We ran r2SCAN+rVV10 on a regular Ga-O bond near the interface of amorphous HfO2 on amorphous InGa3Zn2O8 (2.2 Å into the amorphous InGa3Zn2O8 from interface 1, total charge 0, reaction: Ga-O + HF → Ga-F + H-O) (remark: one path at one site in one model; the bonds that change differ from those named; an end point may not be fully relaxed; the path dips below its start; not checked against measurements) and found that its initial-state energy on the reaction path, measured from the bare neutral site and isolated HF is -0.51 eV. We ran r2SCAN+rVV10 on a regular As-As bond near the Al2O3/As-terminated In0.5Ga0.5As(001) interface (1.2 Å into the In0.5Ga0.5As from interface 1, the upper As-terminated (001) face of In0.5Ga0.5As against Al2O3, total charge 0, reaction: among the atoms of As-As + HF, a step that breaks As-As, Al-O and F-H and forms As-As, As-H, Al-F and Al-F) (remark: one path at one site in one model; an end point may not be fully relaxed; the path dips below its start; not checked against measurements) and found that its initial-state energy on the reaction path, measured from the bare neutral site and isolated HF is -0.38 eV. We ran DFT-r2SCAN on regular hafnium-oxygen bond near the interface of amorphous HfO2 on amorphous In2O3 (2.0 Å into the amorphous HfO2 from interface 1, total charge 0, reaction: among the atoms of Hf-O + HF, a step that breaks O-H and forms O-H) (remark: one path at one site in one model; not checked against measurements) and found that its initial-state energy on the reaction path, measured from the bare neutral site and isolated HF is -1.07 eV and its formation energy of the final state from the neutral site and gas-phase HF is -0.56 eV. We ran DFT-r2SCAN on regular gallium-oxygen bond near the interface of amorphous Al2O3 on amorphous InGaZnO4 (2.3 Å into the amorphous InGaZnO4 from interface 1, total charge 0, reaction: among the atoms of Ga-O + HF, a step that breaks Ga-O and O-H and forms O-H) (remark: one path at one site in one model; not checked against measurements) and found that its initial-state energy on the reaction path, measured from the bare neutral site and isolated HF is -0.35 eV and its formation energy of the final state from the neutral site and gas-phase HF is -0.51 eV. When an O vacancy near the interface of HfO2/SiO2 on Si(001) (1.1 Å into the amorphous SiO2 from interface 1, the upper (001) face of Si against SiO2, total charge 0, reaction: Si-Si + HF → Si-F + H-Si) is calculated with RPBE (remark: one path at one site in one model; may include a change elsewhere in the stack; not checked against measurements), the initial-state energy on the reaction path, measured from the bare neutral site and isolated HF is 0.07 eV, the relative energy of the transition state (zero: separated neutral site and HF gas molecule) is 1.18 eV and the formation energy of the final state from the neutral site and gas-phase HF is -1.51 eV. We ran DFT-r2SCAN on regular hafnium-oxygen bond near the interface of amorphous HfO2 on amorphous SiO2 (2.1 Å into the amorphous HfO2 from interface 1, total charge 0, reaction: Hf-O + HF → Hf-F + H-O) (remark: one path at one site in one model; not checked against measurements) and found that its initial-state energy on the reaction path, measured from the bare neutral site and isolated HF is -0.10 eV, its relative energy of the transition state (zero: separated neutral site and HF gas molecule) is 1.02 eV and its formation energy of the final state from the neutral site and gas-phase HF is 0.98 eV. We ran HISS on regular indium-oxygen bond near the interface of amorphous SiO2 on amorphous InGaZnO4 (1.8 Å into the amorphous InGaZnO4 from interface 1, total charge 0, reaction: among the atoms of In-O + HF, a step that breaks In-O, In-O, Zn-O, Zn-F, Zn-O and O-H and forms In-O, In-F, Zn-O, Zn-O and O-H) (remark: one path at one site in one model; may include a change elsewhere in the stack; not checked against measurements) and found that its initial-state energy on the reaction path, measured from the bare neutral site and isolated HF is -0.15 eV and its formation energy of the final state from the neutral site and gas-phase HF is -0.34 eV. When a regular Si-Si bond near the SiO2/Si(001) interface (model 3) (1.6 Å into the Si from interface 1, total charge 0, reaction: Si-Si + HF → Si-F + H-Si) is calculated with DFT-HSE06 (remark: one path at one site in one model; an end point may not be fully relaxed; not checked against measurements), the initial-state energy on the reaction path, measured from the bare neutral site and isolated HF is 0.01 eV, the relative energy of the transition state (zero: separated neutral site and HF gas molecule) is 1.91 eV and the formation energy of the final state from the neutral site and gas-phase HF is -0.13 eV. When regular indium-oxygen bond near the interface of amorphous HfO2 on amorphous In3GaZn2O8 (2.3 Å into the amorphous In3GaZn2O8 from interface 1, total charge 0, reaction: among the atoms of In-O + HF, a step that breaks O-H and forms O-H) is calculated with HISS (remark: one path at one site in one model; not checked against measurements), the initial-state energy on the reaction path, measured from the bare neutral site and isolated HF is -0.27 eV and the formation energy of the final state from the neutral site and gas-phase HF is 0.20 eV. We ran HISS on a regular Hf-O bond near the interface of amorphous HfO2 on amorphous InGaZn4O7 (1.7 Å into the amorphous HfO2 from interface 2, total charge 0, reaction: among the atoms of Hf-O + HF, a step that breaks In-F, Zn-F, Hf-O, Hf-O and O-H and forms Zn-O, O-H, Hf-F and Hf-F) (remark: one path at one site in one model; not checked against measurements) and found that its initial-state energy on the reaction path, measured from the bare neutral site and isolated HF is -0.44 eV and its formation energy of the final state from the neutral site and gas-phase HF is 0.60 eV. We ran RPBE on oxygen vacancy near the interface of silicon (001) with Si4O5N2 (0.3 Å into the amorphous Si4O5N2 from interface 1, total charge 0, reaction: Si-Si + HF → Si-F + H-Si) (remark: one path at one site in one model; the reactants have a lower arrangement; not checked against measurements) and found that its initial-state energy on the reaction path, measured from the bare neutral site and isolated HF is 1.25 eV. When a regular Si-N bond near the interface of nitrided SiO2 on 4H-SiC(11-20) (0.8 Å into the 4H-SiC from interface 1, total charge 0, reaction: among the atoms of Si-N + HF, a step that breaks F-H and forms Si-F and N-H) is calculated with DFT-r2SCAN (remark: one path at one site in one model; not checked against measurements), the initial-state energy on the reaction path, measured from the bare neutral site and isolated HF is -0.06 eV and the formation energy of the final state from the neutral site and gas-phase HF is 0.39 eV. When a regular Ge-O bond near the interface of GeO2 on Ge(001) (1.4 Å into the amorphous GeO2 from interface 1, total charge 0, reaction: Ge-O + HF → Ge-F + H-O) is calculated with RPBE (remark: one path at one site in one model; may include a change elsewhere in the stack; the bonds that change differ from those named; the reactants have a lower arrangement; not checked against measurements), the initial-state energy on the reaction path, measured from the bare neutral site and isolated HF is 0.21 eV. When a normally bonded Si-Si pair near the interface between SiO2 and the (001) face of Si0.5Ge0.5 constrained to the Si in-plane lattice parameter (1.6 Å into the Si0.5Ge0.5 from interface 1, total charge 0, reaction: Si-Si + HF → Si-F + H-Si) is calculated with DFT-r2SCAN (remark: one path at one site in one model; not checked against measurements), the initial-state energy on the reaction path, measured from the bare neutral site and isolated HF is -0.35 eV and the relative energy of the transition state (zero: separated neutral site and HF gas molecule) is 1.54 eV. We ran DFT-HSE06 on a regular Si-N bond near the interface of Si3N4 on the polar faces of GaN (1.1 Å into the amorphous Si3N4 from interface 2, the N face, (000-1), of GaN against Si3N4, total charge 0, reaction: Si-N + HF → Si-F + H-N) (remark: one path at one site in one model; the bonds that change differ from those named; may include a change elsewhere in the stack; not checked against measurements) and found that its initial-state energy on the reaction path, measured from the bare neutral site and isolated HF is -0.32 eV, its relative energy of the transition state (zero: separated neutral site and HF gas molecule) is 2.55 eV and its formation energy of the final state from the neutral site and gas-phase HF is -0.70 eV. When a regular Al-O bond near the interface of Al2O3 on Al0.25Ga0.75N(0001) (1.6 Å into the amorphous Al2O3 from interface 1, the Ga face, (0001), of Al0.25Ga0.75N against Al2O3, total charge 0, reaction: among the atoms of Al-O + HF, a step that breaks O-Al, Al-F, O-H and Al-F and forms O-H, O-Al, Al-F and Al-F) is calculated with RPBE (remark: one path at one site in one model; not checked against measurements), the initial-state energy on the reaction path, measured from the bare neutral site and isolated HF is -0.11 eV and the formation energy of the final state from the neutral site and gas-phase HF is 2.14 eV. When regular aluminum-oxygen bond near the interface of amorphous Al2O3 on amorphous InGaZn4O7 (1.3 Å into the amorphous Al2O3 from interface 2, total charge 0, reaction: among the atoms of Al-O + HF, a step that breaks Ga-O, In-O, Zn-F, Zn-O, O-Al, O-H, Al-O and Al-O and forms In-O, Zn-O, O-Al, O-H, O-Al, Al-O, Al-F and Al-F) is calculated with DFT-HSE06 (remark: one path at one site in one model; not checked against measurements), the initial-state energy on the reaction path, measured from the bare neutral site and isolated HF is 0.14 eV and the formation energy of the final state from the neutral site and gas-phase HF is 0.54 eV. We ran DFT-HSE06 on a normally bonded Si-Si pair near the interface between SiO2 and the (001) face of Si0.75Ge0.25 constrained to the Si in-plane lattice parameter (1.6 Å into the Si0.75Ge0.25 from interface 1, total charge 0, reaction: Si-Si + HF → Si-F + H-Si) (remark: one path at one site in one model; not checked against measurements) and found that its initial-state energy on the reaction path, measured from the bare neutral site and isolated HF is -0.16 eV and its relative energy of the transition state (zero: separated neutral site and HF gas molecule) is 1.98 eV. When regular zinc-oxygen bond near the interface of amorphous HfO2 on amorphous InGaZnO4 (0.4 Å into the amorphous HfO2 from interface 1, total charge 0, reaction: among the atoms of Zn-O + HF, a step that breaks Ga-O, Ga-O, Zn-O, Zn-O, O-H, Hf-O and Hf-O and forms Zn-O, O-H and Hf-O) is calculated with RPBE (remark: one path at one site in one model; not checked against measurements), the initial-state energy on the reaction path, measured from the bare neutral site and isolated HF is -0.16 eV and the formation energy of the final state from the neutral site and gas-phase HF is -0.14 eV.